Computed values

We ran GGA-PBEsol on P substituting for Si at the (114)[1-10] symmetric tilt grain boundary in C11b WSi2 (one solute atom per 0.82 nm²) (remark: not checked against measurements) and found that its Rice-Wang embrittlement energy per solute atom, signed negative for embrittlers and positive for cohesion enhancers, solute at its lowest-energy site on either fracture surface is -0.76 eV.
When Th solute atom in the Σ9 (114)/[1-10] symmetric tilt GB of face-centred cubic Ir (1 solute atom per 1.25 nm²) is calculated with r²SCAN (remark: only its sign was checked against measurements; the parted cell's thin grains changed as it relaxed), the Rice-Wang embrittlement energy per solute atom, signed negative for embrittlers and positive for cohesion enhancers, solute at its lowest-energy site on either fracture surface is -1.75 eV and the Δ(2γ_int), solute at its most stable site on either fracture surface is -0.22 J/m².
We ran r²SCAN on Si at a Cu site of the [001] Σ5 (310) symmetric tilt grain boundary in θ-CuAl2 (1 solute atom per 0.91 nm²) (remark: not checked against measurements) and found that its Rice-Wang embrittlement energy per solute atom, signed negative for embrittlers and positive for cohesion enhancers, solute at its lowest-energy site on either fracture surface is -0.96 eV, its Δ(2γ_int), solute at its most stable site on either fracture surface is -0.17 J/m² and its fracture-surface segregation energy, lowest over the sites of both surfaces, relative to substitutional solute in bulk CuAl2 (negative = attractive) is -0.99 eV.
When Cu impurity at the (11-23) symmetric tilt boundary with [1-100] tilt axis in hexagonal close-packed Ru (1 solute atom per 0.83 nm²) is calculated with RPBE (remark: only its sign in r2SCAN was checked against measurements), the Rice-Wang change in work of separation per solute atom, solute left in its as-cleaved position (negative if embrittling) is -0.80 eV.
When Si substituting for Ni at the Σ9 (221)[1-10] symmetric tilt grain boundary in CsCl-type NiAl (one solute atom per 0.74 nm²) is calculated with GGA-PBEsol (remark: not checked against measurements; the cut leaves faces that lie above the crystal's plain ones), the Rice-Wang embrittlement energy per solute atom, signed negative for embrittlers and positive for cohesion enhancers, solute at its lowest-energy site on either fracture surface is -1.07 eV.
We ran RPBE on Si at the Cu(111)/β-Si3N4(0001) coincidence interface (one solute per 0.50 nm² of interface, lattice-matched at 9:1 surface cells with a 0° twist, mismatch strain of -0.3% and -0.3% taken up by Si3N4) (remark: the same calculation in r2SCAN missed its lab check; an idealized interface, with no sites tried inside the Si3N4; the conductor would break within itself first; the fracture surfaces are metastable) and found that its Rice-Wang change in cleavage work per impurity atom (negative when embrittling), impurity left on the Cu side of the cleaved interface is 0.10 eV.
When H at the Σ13 (510) symmetric tilt grain boundary about [001] in bcc Mo (1 solute atom per 0.76 nm²) is calculated with RPBE (remark: only its sign in r2SCAN was checked against measurements), the Rice-Wang embrittlement energy per solute atom, signed negative for embrittlers and positive for cohesion enhancers, solute at its lowest-energy site on either fracture surface is -0.39 eV.
We ran GGA-PBEsol on Cu at the coincidence interface of Ru(0001) with Ti-terminated TiN(111) (one solute atom per 1.01 nm², matched at 16:13 surface cells, rotated by 13.9°, TiN strained by 0.3% and 0.3%) (remark: the same calculation in r2SCAN missed its lab check; an idealized interface, with no sites tried inside the TiN; the conductor would break within itself first) and found that its Rice-Wang strengthening energy per solute atom (positive = strengthening, negative = embrittling), solute remaining on the TiN surface is -0.09 eV.
When Mn solute atom in the Σ9 (221)/[1-10] symmetric tilt GB of face-centred cubic Rh (1 solute atom per 0.87 nm²) is calculated with GGA-PBEsol (remark: only its sign in r2SCAN was checked against measurements), the Rice-Wang embrittlement energy per solute atom, signed negative for embrittlers and positive for cohesion enhancers, solute at its lowest-energy site on either fracture surface is -0.10 eV.
We ran r²SCAN on Cl substituting for Ir at the metastable form of the coincidence interface of IrAl(110) with O-terminated α-quartz SiO2(0001) (one solute per 1.27 nm² of interface, lattice-matched at 10:6 surface cells with a 0° twist, mismatch strain of 1.4% and -0.6% taken up by SiO2) (remark: this method missed its lab check; an idealized interface, with no sites tried inside the SiO2; the partner has distorted; the clean interface may be only metastable; the host has moments that may be an artifact; the conductor would break within itself first; the fracture surfaces are metastable; the bare oxygen-rich face may have a lower form) and found that its Rice-Wang strengthening energy per solute atom (positive = strengthening, negative = embrittling), solute remaining on the IrAl surface is -1.12 eV and its change in Griffith work of interfacial separation due to the solute, per unit area, solute on the IrAl free surface after cleavage is -0.14 J/m².
When interstitial N at the coincidence interface of tetragonal WSi2(110) with N-terminated TiN(111) (one solute per 0.71 nm² of interface, lattice-matched at 4:9 surface cells with a 0.2° twist, mismatch strain of 1.2% and 0.4% taken up by TiN) is calculated with r²SCAN (remark: this method missed its lab check; an idealized interface, with no sites tried inside the TiN; the fracture surfaces are metastable), the Rice-Wang strengthening energy per solute atom (positive = strengthening, negative = embrittling), solute remaining on the TiN surface is 1.22 eV and the change in Griffith work of interfacial separation due to the solute, per unit area, solute on the TiN free surface after cleavage is 0.28 J/m².
When oxygen at the coincidence-lattice interface of copper (111) with the aluminum-terminated (0001) face of α-phase Al2O3 (one solute per 0.72 nm² of interface, lattice-matched at 13:4 surface cells with a 13.9° twist, mismatch strain of -4.2% and -4.2% taken up by Al2O3) is calculated with RPBE (remark: the same calculation in r2SCAN missed its lab check; an idealized interface, with no sites tried inside the Al2O3; the cell's two interfaces act on each other across the thin layer; the fracture surfaces are metastable), the Rice-Wang change in cleavage work per impurity atom (negative when embrittling), impurity left on the Cu side of the cleaved interface is 0.35 eV.
We ran RPBE on F segregated at the Σ5 (310)[001] symmetric tilt grain boundary in bcc W (1 solute atom per 0.79 nm²) (remark: only its sign in r2SCAN was checked against measurements) and found that its Rice-Wang embrittlement energy per solute atom, signed negative for embrittlers and positive for cohesion enhancers, solute at its lowest-energy site on either fracture surface is -4.47 eV.
We ran r²SCAN on Sn_Si at the (112)[1-10] symmetric tilt grain boundary in C11b MoSi2 (1 solute atom per 0.82 nm²) (remark: not checked against measurements) and found that its Rice-Wang embrittlement energy per solute atom, signed negative for embrittlers and positive for cohesion enhancers, solute at its lowest-energy site on either fracture surface is -1.37 eV, its Δ(2γ_int), solute at its most stable site on either fracture surface is -0.27 J/m² and its fracture-surface segregation energy, lowest over the sites of both surfaces, relative to substitutional solute in bulk MoSi2 (negative = attractive) is -2.18 eV.
We ran r²SCAN on Zr-doped Σ5 (001) twist grain boundary in fcc Cu (1 solute atom per 0.64 nm²) (remark: only its sign was checked against measurements) and found that its Rice-Wang embrittlement energy per solute atom, signed negative for embrittlers and positive for cohesion enhancers, solute at its lowest-energy site on either fracture surface is 0.48 eV and its Δ(2γ_int), solute at its most stable site on either fracture surface is 0.12 J/m².
When Al3Sc(111) / TaN(0001) (WC type, Ta-terminated) coincidence interface containing interstitial C (one solute per 0.87 nm² of interface, lattice-matched at 1:4 surface cells with a 0° twist, mismatch strain of -1.6% and -1.6% taken up by TaN) is calculated with GGA-PBEsol (remark: the same calculation in r2SCAN missed its lab check; an idealized interface, with no sites tried inside the TaN; a lower, rearranged form isn't counted; the conductor would break within itself first), the Rice-Wang strengthening energy per solute atom (positive = strengthening, negative = embrittling), solute remaining on the Al3Sc surface is 0.09 eV.
We ran RPBE on interstitial N at the Σ3 (111)[1-10] symmetric tilt grain boundary in fluorite NiSi2 (1 solute atom per 0.88 nm²) (remark: not checked against measurements) and found that its Rice-Wang embrittlement energy per solute atom, signed negative for embrittlers and positive for cohesion enhancers, solute at its lowest-energy site on either fracture surface is -0.07 eV.
When O-segregated Mo(001)/TiN(001) coincidence interface (one solute per 0.79 nm² of interface, lattice-matched at 8:9 surface cells with a 45° twist, mismatch strain of -0.7% and -0.7% taken up by TiN) is calculated with r²SCAN (remark: this method missed its lab check; an idealized interface, with no sites tried inside the TiN), the Rice-Wang change in cleavage work per impurity atom (negative when embrittling), impurity left on the Mo side of the cleaved interface is -1.51 eV and the change in work of separation per unit area (solute on the Mo fracture surface) is -0.30 J/m².
When B at the coherent Ir(111)/Ru(0001) interface (one solute atom per 0.77 nm², with Ru strained 0.5% and 0.5% to fit a 1:1 surface-cell match at 0° rotation) is calculated with r²SCAN (remark: this method missed its lab check; an idealized interface, with no sites tried inside the Ru; the conductor would break within itself first), the Rice-Wang change in cleavage work per impurity atom (negative when embrittling), impurity left on the Ru side of the cleaved interface is -0.84 eV and the change in work of separation per unit area (solute on the Ru fracture surface) is -0.18 J/m².
When C at the Ir/TiN coincidence phase boundary with (111) planes facing each other and N-terminated TiN (one solute per 1.02 nm² of interface, lattice-matched at 16:13 surface cells with a 13.9° twist, mismatch strain of 0.8% and 0.8% taken up by TiN) is calculated with GGA-PBEsol (remark: the same calculation in r2SCAN missed its lab check; an idealized interface, with no sites tried inside the TiN), the Rice-Wang strengthening energy per solute atom (positive = strengthening, negative = embrittling), solute remaining on the TiN surface is -1.09 eV.
We ran GGA-PBEsol on interstitial F at the coincidence interface of Si-terminated CoSi2(111) with N-terminated WC-type TaN(0001) (one solute atom per 0.86 nm², matched at 7:12 surface cells, rotated by 10.9°, TaN strained by -2.2% and -2.2%) (remark: the same calculation in r2SCAN missed its lab check; an idealized interface, with no sites tried inside the TaN; a lower structure may exist; the clean interface may be only metastable; the fracture surfaces are metastable; the conductor would break within itself first) and found that its Rice-Wang strengthening energy per solute atom (positive = strengthening, negative = embrittling), solute remaining on the CoSi2 surface is -1.42 eV.
When Mg at the Rh/TiN coincidence phase boundary with (111) planes facing each other and Ti-terminated TiN (one solute per 1.00 nm² of interface, lattice-matched at 16:13 surface cells with a 13.9° twist, mismatch strain of -0.4% and -0.4% taken up by TiN) is calculated with r²SCAN (remark: this method missed its lab check; an idealized interface, with no sites tried inside the TiN; the conductor would break within itself first), the Rice-Wang change in cleavage work per impurity atom (negative when embrittling), impurity left on the Rh side of the cleaved interface is -0.63 eV and the change in work of separation per unit area (solute on the Rh fracture surface) is -0.10 J/m².
When O at the coincidence interface of Ir(111) with Si-terminated 3C-SiC(111) (one solute atom per 0.77 nm², matched at 4:3 surface cells, rotated by 30°, SiC strained by 1.9% and 1.9%) is calculated with r²SCAN (remark: this method missed its lab check; an idealized interface, with no sites tried inside the SiC; the conductor would break within itself first), the Rice-Wang change in cleavage work per impurity atom (negative when embrittling), impurity left on the Ir side of the cleaved interface is -1.31 eV and the change in work of separation per unit area (solute on the Ir fracture surface) is -0.27 J/m².
We ran RPBE on Ru-site Cl at the [1-10] symmetric tilt Σ3 (111) grain boundary in CsCl-type RuAl (1 solute atom per 0.62 nm²) (remark: not checked against measurements; the fracture surfaces are metastable) and found that its Rice-Wang embrittlement energy per solute atom, signed negative for embrittlers and positive for cohesion enhancers, solute at its lowest-energy site on either fracture surface is -5.22 eV.
When Ti solute at the Σ3 (112)[1-10] STGB in fcc Al (1 solute atom per 0.78 nm²) is calculated with r²SCAN (remark: only its sign was checked against measurements; may depend on the cell's size), the Rice-Wang embrittlement energy per solute atom, signed negative for embrittlers and positive for cohesion enhancers, solute at its lowest-energy site on either fracture surface is 0.39 eV and the Δ(2γ_int), solute at its most stable site on either fracture surface is 0.08 J/m².
When Sb substituting for Si at the Σ3 (112)[1-10] symmetric tilt grain boundary in fluorite CoSi2 (one solute atom per 1.04 nm²) is calculated with RPBE (remark: not checked against measurements; the fracture surfaces are metastable), the Rice-Wang embrittlement energy per solute atom, signed negative for embrittlers and positive for cohesion enhancers, solute at its lowest-energy site on either fracture surface is -1.71 eV.
When Ti at the coincidence interface of Cu(111) with Ti(0001) (one solute atom per 0.66 nm², with Ti strained -0.6% and -0.6% to fit a 4:3 surface-cell match at 30° rotation) is calculated with RPBE (remark: the same calculation in r2SCAN missed its lab check; an idealized interface, with no sites tried inside the Ti; the conductor would break within itself first), the Rice-Wang change in cleavage work per impurity atom (negative when embrittling), impurity left on the Ti side of the cleaved interface is 0.84 eV.
We ran GGA-PBEsol on Cl substituting for Ti at the coincidence interface of C54 TiSi2(001) with bcc Ta(110) (one solute atom per 1.18 nm², matched at 6:15 surface cells, rotated by 10.7°, Ta strained by 1.6% and 0.2%, with a the shortest axis and c the longest) (remark: the same calculation in r2SCAN missed its lab check; an idealized interface, with no sites tried inside the Ta; the conductor would break within itself first) and found that its Rice-Wang strengthening energy per solute atom (positive = strengthening, negative = embrittling), solute remaining on the TiSi2 surface is -2.02 eV.
When Ni at the Σ5 (310)[001] symmetric tilt grain boundary in fcc Ag (one solute atom per 1.07 nm²) is calculated with RPBE (remark: only its sign in r2SCAN was checked against measurements), the Rice-Wang change in work of separation per solute atom, solute left in its as-cleaved position (negative if embrittling) is 0.68 eV.
When Cl substituting for Cu at the metastable form of the coincidence interface of Al-terminated θ-CuAl2(001) with N-terminated WC-type TaN(0001) (one solute per 1.08 nm² of interface, lattice-matched at 3:15 surface cells with a 15° twist, mismatch strain of 0.1% and -3.7% taken up by TaN) is calculated with r²SCAN (remark: this method missed its lab check; an idealized interface, with no sites tried inside the TaN; the clean interface may be only metastable; a lower structure may exist; the fracture surfaces are metastable; a lower, rearranged form isn't counted; the conductor would break within itself first), the Rice-Wang strengthening energy per solute atom (positive = strengthening, negative = embrittling), solute remaining on the CuAl2 surface is -1.32 eV and the change in Griffith work of interfacial separation due to the solute, per unit area, solute on the CuAl2 free surface after cleavage is -0.20 J/m².
When interstitial F at the coincidence interface of Si-terminated CoSi2(111) with N-terminated wurtzite AlN(000-1) (one solute per 1.10 nm² of interface, lattice-matched at 9:13 surface cells with a 13.9° twist, mismatch strain of 0.7% and 0.7% taken up by AlN) is calculated with r²SCAN (remark: this method missed its lab check; an idealized interface, with no sites tried inside the AlN; a lower, rearranged form isn't counted; a lower, rearranged form on a fracture surface isn't counted; the conductor would break within itself first; includes a transfer of charge that parted faces wouldn't have), the Rice-Wang strengthening energy per solute atom (positive = strengthening, negative = embrittling), solute remaining on the AlN surface is 0.03 eV and the change in Griffith work of interfacial separation due to the solute, per unit area, solute on the AlN free surface after cleavage is 0.00 J/m².
We ran RPBE on Hf at the Cu(111)/Ru(0001) coincidence interface (one solute atom per 0.72 nm², with Ru strained -2.7% and -2.7% to fit a 13:12 surface-cell match at 16.1° rotation) (remark: the same calculation in r2SCAN missed its lab check; an idealized interface, with no sites tried inside the Ru; the conductor would break within itself first) and found that its Rice-Wang change in cleavage work per impurity atom (negative when embrittling), impurity left on the Cu side of the cleaved interface is 0.68 eV.